Computed values

Task: estimate the HISS result for a neutral vacant rhodium site (site 3 of 3) in WIrRh2 [No. 38] (32-site supercell).
Answer: density of states within about 0.4 eV of the Fermi level 0.415 states/eV per atom

Task: estimate the PET-MAD-S 1.6 (machine-learned potential) result for AgSn4 [P4/nbm].
Answer: lowest optical phonon at the zone centre (negative if imaginary) 28.63 cm⁻¹

Q: What does sX-LDA give for a (100)-oriented slab of TaAsO5 (around 10 Å in thickness, indices relative to the ordered structure's axes, outermost O exchanged for S)?
A: The electron affinity is 4.98 eV.

Task: estimate the DFT (r2SCAN) result for calcium at the sodium position in Na4BeAlSi4O12Cl [No. 82] (1/8 substitution).
Answer: lattice constant a 8.658 Å, lattice constant c 8.916 Å, mean distance from the doped site to its 5 nearest neighbours 2.437 Å and change in volume per atom 1.361 %

Task: estimate the DFT (r2SCAN) result for arsenic at the germanium position in Ta4AlGe [No. 97] (1/4 substitution).
Answer: lattice constant a 6.278 Å, lattice constant c 5.122 Å, mean distance from the doped site to its 10 nearest neighbours 2.665 Å and change in volume per atom -0.112 %

Task: estimate the DSH result for chalcopyrite silver aluminium diselenide.
Answer: calculated band gap 2.74 eV
Experimentally, it has a band gap of 2.55 eV (chalcopyrite).

Q: What does r2SCAN+rVV10 give for La3Pt2NiIn3 [No. 157] (remark: doubtful: the average over energy may be far from the value at the Fermi level itself, and can even change the other way)?
A: The density of states within about 0.4 eV of the Fermi level is 0.637 states/eV per atom.

Task: estimate the DFT (PBEsol) result for the SrScAgSeTe2 (010) surface [No. 63] (14.1 Å thick).
Answer: ionization potential 3.04 eV

Q: What does hybrid DFT (HSE06) give for sulfur at the oxygen position (next to 2 Hf and 1 W) in Hf2WTiO8 [No. 5] (1/24 substitution)?
A: The net spin moment of the cell is 6 μB.

Task: estimate the DFT (r2SCAN) result for arsenic at the oxygen position (site 1 of 4) in CdZn3O4 [No. 4] (1/16 substitution).
Answer: net spin moment of the cell 1 μB and largest spin moment on one atom 0.295 μB

Q: What does DFT (PBEsol) give for neutral interstitial yttrium in YNbSn [No. 129] (24-site supercell)?
A: The density of states within about 0.4 eV of the Fermi level is 0.711 states/eV per atom.

Q: What does DFT (PBEsol) give for neutral interstitial tellurium in La3Bi2Te [No. 164] (24-site supercell)?
A: The density of states within about 0.4 eV of the Fermi level is 0.425 states/eV per atom.

Q: What does DFT (r2SCAN) give for BaAl2S4 (barium aluminum sulfide) [No. 125]?
A: The calculated widest gap near the Fermi level is 4.342 eV and the calculated gap between filled and empty levels is 4.342 eV.
As measured, BaAl2S4 (cubic, Pa-3) has a band gap of 4.1 eV.

Task: estimate the r2SCAN+rVV10 result for the ZrTiC2 (11-20) surface [No. 166] (9.5 Å thick).
Answer: density of states within about 0.2 eV of the Fermi level 0.257 states/eV per atom

Q: What does DFT (r2SCAN) give for a neutral vacant copper site (site 4 of 4) in Pt2NiCu5 [No. 47] (relative to the pure elements, supercell of 32 atoms)?
A: The defect formation energy is 1.33 eV.

Task: estimate the MACE-MPA-0 (machine-learned potential) result for neutral interstitial oxygen in MgZn6O7 [No. 44] (relative to the pure elements, supercell of 28 atoms).
Answer: defect formation energy 1.42 eV

Q: What does DFT (PBEsol) give for a (11-20) film of Ba5Sr2 (about 10 Å thick ({110} on the underlying cubic axes), with K for the outermost Ba)?
A: The calculated band gap is 0.00 eV.

Q: What does DFT (PBEsol) give for BaSrAl4S4Se4 [No. 21]?
A: The bulk modulus is 36 GPa.

Q: What does hybrid DFT (HSE06) give for ScZr6N8 [No. 225] (remark: doubtful)?
A: The density of states within about 0.4 eV of the Fermi level is 0.144 states/eV per atom.

Task: estimate the DFT (PBEsol) result for Hf substituting for Np in NpSi3 [P4/mmm] (1 in 8).
Answer: density of states within about 0.4 eV of the Fermi level 1.053 states/eV per atom, spin polarisation near the Fermi level 8.84 % and largest spin moment on one atom 2.429 μB

Q: What does DFT (r2SCAN) give for Nb3WMo4 [No. 123]?
A: The energy of formation is -0.12 eV per atom.

Q: What does DFT (LDA) give for the Ti6Ni2N (100) surface [No. 12] (5.0 Å thick) (remark: doubtful: it includes the strain energy of another functional's geometry)?
A: The surface energy is 2.73 J/m².

Task: estimate the mBEEF result for chlorine at the nitrogen position (next to 5 Ti and 1 V) in Ti5VC3N3 [No. 6] (1/6 substitution) (remark: doubtful: it includes the strain energy of another functional's geometry).
Answer: substitution energy 3.36 eV

Task: estimate the rev-vdW-DF2 result for a neutral F interstitial in Rb2PdF5 [P4/mmm] (32-atom cell, from the pure elements) (remark: doubtful: it includes the strain energy of another functional's geometry).
Answer: defect formation energy -1.25 eV